Computed values

We ran HSE on calcium titanate (space group R-3, no. 148) and found that its lattice constant a is 5.268 Å, its unit-cell parameter c is 15.05 Å, its ρ is 3.744 g/cc, its average nearest-neighbor distance ⟨dNN⟩ is 1.956 Å and its shortest interatomic distance d_min is 1.875 Å. In experiments on CaTiO3 (orthorhombic, Pnma), the density is 4.1 g/cm³.

We ran r²SCAN on Sb substituting for Fe in L12 FePd3 (space group Pm-3m) (25% Sb) and found that its lattice constant a is 3.902 Å, its ⟨dNN⟩ (dopant site, 12-fold coordination) is 2.795 Å and its relative change in volume per atom is 3.242 %.